DFT results

Task: estimate the r²SCAN result for interstitial-type O defect near the boundary of non-crystalline SiO2 on non-crystalline InGaZnO4 (4.7 Å into amorphous InGaZnO4 from interface 1, bonded to 1 Ga + 1 In + 1 O at charge +2 and to 2 Ga + 2 In at charge -2) (remark: one site in one model; the glass itself may hold the carrier; includes a wider rearrangement of the stack; the defect moves or rebonds away from this site; not converged with the cell's size; the same calculation in HSE06 missed its lab check).
Answer: transition level above valence band of amorphous InGaZnO4 (0/-2) 0.92 eV